At the HSE06 level, Ni4O9Pt2 (P-3c1) shows a theoretical gap of one spin of 3.71 eV.
According to r²SCAN, WMo2Cr (P4mm) has a field gradient Vzz (W) of -0.76 ×10²¹ V/m², a field gradient's asymmetry (W) of 0.00, a field gradient Vzz (Cr) of -1.31 ×10²¹ V/m², a field gradient's asymmetry (Cr) of 0.00, a quadrupole coupling size (Cr) of 4.76 MHz and a highest NQR line (Cr) of 2.38 MHz.
At the GW (G₀W₀@r2SCAN) level, ZnNiF6 (R-3) shows a theoretical least direct gap of 3.59 eV, a quasiparticle weight at valence top of 0.65, a quasiparticle weight at conduction bottom of 0.66, a theoretical band gap with spin-orbit coupling of 3.58 eV and a theoretical least direct gap with spin-orbit coupling of 3.59 eV.
According to r²SCAN, AsBiC2Sc4 (P-6m2) has a mean Bader basin volume (Sc) of 10.6 Å³, a mean Bader basin volume (C) of 18.8 Å³, a mean Bader basin volume (Bi) of 34.5 Å³ and a mean Bader basin volume (As) of 26.8 Å³.
According to r2SCAN+rVV10, C6H5BrN2O (P2_1/c) has a formation energy of -0.17 eV/atom.
At the r2SCAN+rVV10 level, WMoTeSeS2 (P3m1) shows a formation energy of -0.63 eV/atom.
At the r2SCAN+rVV10 level, In3GaBi2 (Pmc21) shows a nearest neighbours (In–Bi) of 3.05 Å, a nearest neighbours (Ga–Bi) of 3.16 Å and a nearest neighbours (In–In) of 3.23 Å.
At the r²SCAN level, La2Pd6BSb (R-3m) shows a resistivity times mean free path along worst axis of 40.2 ×10⁻¹⁶ Ω m².